Simulation summary

V2MnK2O7 (P-421m, no. 113)
functional: r2SCAN meta-GGA
net moment: 0.42 μB/atom

Ni3PdCo2Fe2 (Pmm2, no. 25), shear strain of +1.5% between the [100] and [010] directions
functional: GGA-PBEsol
net moment: 1.38 μB/atom

double perovskite MoNiSr2O6 (I4/m, no. 87), +2% [100] uniaxial strain
functional: r2SCAN+rVV10
net moment: 0.20 μB/atom

L12 FeNi3 (Pm-3m, no. 221), biaxially strained by +2% in the (001) plane
functional: rev-vdW-DF2
net moment: 1.16 μB/atom
measured: unstrained Fe0.25Ni0.75 (Pm-3m): saturation moment per atom 1.22 μB (single crystal, 300 K, atomically ordered, volume magnetization)

Cr4NiMgO8 (F-43m, no. 216), (111) in-plane biaxial strain of +3.6%, no out-of-plane cell relaxation
functional: GGA-PBE
net moment: 0.95 μB/atom

Ni5PtMn2 (Pmmm, no. 47), constrained to the Mn2CoNi5 lattice
functional: GGA-PBEsol
net moment: 1.03 μB/atom

Cr4HfSn5O15 (Cm, no. 8)
functional: r2SCAN meta-GGA
net moment: 0.40 μB/atom

CoPt4Ni3 (P4mm)
functional: DFT-LDA
net moment: 0.58 μB/atom

Mn2SeTe (P-4m2), on the lattice of Cd2SeTe
functional: GGA-PBEsol
net moment: 2.50 μB/atom

Cu2TiSc (P4/mmm, no. 123), biaxially strained by -1.2% in the (001) plane
functional: DFT-LDA
net moment: 0.10 μB/atom

Co2RhIr (R-3m, no. 166)
functional: r2SCAN meta-GGA
net moment: 1.32 μB/atom

WMn3P2As2 (Pm, no. 6), (001) in-plane biaxial strain of +3.6%, no out-of-plane cell relaxation
functional: DFT-LDA
net moment: 0.71 μB/atom

VCoP2S6 (C2)
functional: r2SCAN+rVV10
net moment: 0.00 μB/atom

K2NiO2 (I4/mmm)
functional: GGA-PBE
net moment: 0.40 μB/atom

Ni4CdMg3O8 (Pm, no. 6), constrained to the Mg3CdZn4O8 lattice
functional: r2SCAN meta-GGA
net moment: 0.50 μB/atom

Cr2MnSb3 (P-3m1), -0.5% biaxial strain in the (0001) plane
functional: r2SCAN meta-GGA
net moment: 1.56 μB/atom

Sn4AuCo (C2/m, no. 12)
functional: LDA (VWN)
net moment: 0.07 μB/atom

AgCrS2 (R3m), +1% uniaxial strain along [0001]
functional: GGA-PBE
net moment: 0.75 μB/atom

Cr2Nb4C3 (P-3m1), on the lattice of Ta2Nb4C3
functional: PW91
net moment: 0.00 μB/atom

B2 FeCo (Pm-3m, no. 221), under 12 GPa
functional: LDA (VWN)
net moment: 2.15 μB/atom
measured: FeCo (Pm-3m) at ambient pressure: saturation moment per atom 2.4 μB (nearly complete atomic order)

CuBaB2O5 (C2, no. 5), biaxially strained by +4.5% in the (001) plane
functional: GGA-PBE
net moment: 0.11 μB/atom

PtTiTe4 (P2/m, no. 10)
functional: GGA-PBE
net moment: 0.00 μB/atom

NiFeO2 (C2/m, no. 12), -0.5% [010] uniaxial strain
functional: DFT-LDA
net moment: 0.00 μB/atom

antiperovskite InCo3N, constrained to the Co3CdN lattice
functional: GGA-PBEsol
net moment: 0.52 μB/atom